{"compound": "Sc2ZrNi3Al3", "space_group": "Amm2", "method": "DFT-r2SCAN", "remark": "metallic, and in good metals electrons carry most of the heat", "ratio of bulk to shear moduli (K/G)": 2.32, "longitudinal wave velocity [km s⁻¹]": 6.24, "transverse sound velocity [km s⁻¹]": 3.27, "mean acoustic wave velocity [km s⁻¹]": 3.65, "TD [K]": 434, "amorphous limit of the lattice thermal conductivity [W m-1 K-1]": 1.1}